compound & space group & system & theory & remark & calculated smallest direct gap [eV] \\
\hline
K₂AgVS₄ (010) & Fddd & t_film = 16.1 Å & DFT-PBEsol & - & 0.855 \\
Zn₃Se₂Te (010) & Cc & t_film = 12.3 Å & DFT-r2SCAN & - & 2.148 \\
ZnIn₄P₄S (112̄0) & R3m & t_film = 8.2 Å & DFT-HSE06 & - & 2.006 \\
Sn₄Ge₄Se₅Te₃ & Pm & nanosheet, 1 ML & MS1 & doubtful: the cells may differ in a second way, such as a distortion that only some of them made, so their differences needn't come from the stated change & 0.648 \\
PbTe₂ (001) & Pnnm & t_film = 9.5 Å & DFT-HSE06 & - & 1.216 \\
Cd₅S₃Te₂ (112̄0) & R3m & t_film = 8.6 Å & DFT-PBEsol & - & 1.396 \\
BaBiS₂F (100) & P4/nmm & t_film = 4.2 Å & r2SCAN+SOC & - & 1.553 \\
CsSnFBr₂ (010) & P2₁/m & t_film = 8.7 Å & vdW-DF3-opt1 & doubtful: the cells may differ in a second way, such as a distortion that only some of them made, so their differences needn't come from the stated change & 3.168 \\